Simulation summary

| Compound | Symmetry | System | Theory | Result |
|---|---|---|---|---|
| TiNiIr2 | P4/mmm | - | r²SCAN | shear modulus 155 GPa; Young's modulus 394 GPa |
| Cd₇Be₈SnO₁₆ | I4̄, No. 82 | - | G0W0 with the Bethe-Salpeter equation (from r²SCAN) | calculated optical band gap (G0W0-BSE) 1.16 eV; calculated electron–hole binding energy counted in the optical gap E_opt 0.40 eV |
| YSc₇Al₂₄N₃₂ | Cmm2, No. 35 | - | r²SCANh | calculated bandgap energy 3.94 eV |
| ScSe2S | Cmcm | (010) surface | RPBE | adsorption energy of atomic hydrogen at the GGA-RPBE level 1.48 eV |